Calculated properties

Ta-Ni-Al compound TaNiAl₂ [P4/mmm, no. 123], (110) surface, 8.0 Å thick / DFT (PBEsol) / work function 4.4 eV
HfZrPtTe6 [P3m1] / r2SCAN meta-GGA / density of states within about 0.4 eV of the Fermi level 0.236 states/eV per atom
Sr2AlNbO6 [Fm-3m], Pd substituting for Nb, 1 in 4 / TM (remark: doubtful: it includes the strain energy of another functional's geometry) / substitution energy 9.9 eV
InHBr [C2/m], (001) surface, 4.5 Å film / DFT (PBEsol) / calculated smallest direct gap 2.913 eV
Hf5TaFe4 [P4/mmm], (110) surface, 6.6 Å film / HSE06 hybrid DFT (remark: doubtful) / work function 4.3 eV
(010)-oriented Sb₂Se₃ surface [P2₁/m, no. 11], 6.0 Å thick / DFT-LDA / calculated smallest direct gap 1.159 eV [expt.: bulk Sb2Se3 (phase not stated): smallest direct gap = 1.17 eV (polycrystal, stoichiometric)]
FePt5Zn4 [P4/mmm] / MACE-MPA-0 (machine-learned potential) / volume 14 Å³ per atom
NaNiO₂ (sodium nickel oxide) [Pmmn, no. 59], (100) surface, 8.4 Å thick / MS-B86bl (remark: doubtful: it includes the strain energy of another functional's geometry) / surface energy 1.7 J/m²